With ωB97M-V without VV10//ωB97X-D3(BJ), we obtain for gaseous V(NH2)2 (name: diamidovanadium) an electric dipole moment of 0.69 D.
With scalar-relativistic r²SCAN, we obtain for a free pair of neutral palladium and lutetium atoms (lowest state identified, negative values mean the lutetium end is negative) a dipole moment at a separation of 0.8 Å of 4.08 D, a dipole moment at a separation of 0.9 Å of 3.99 D, a dipole moment at a separation of 1 Å of 3.83 D, a dipole moment at a separation of 1.1 Å of 3.72 D, a dipole moment at a separation of 1.2 Å of 3.46 D and a dipole moment at a separation of 1.3 Å of 3.09 D.
Calculations on gaseous PtH2(CH3)2(CO)2 with ωB97X-D3(BJ) yield an electric dipole moment of 1.47 D.
Calculations on gaseous CuBr2 (name: copper dibromide) with ωB97M-V without VV10//ωB97X-D3(BJ) yield an electric dipole moment of 0.00 D.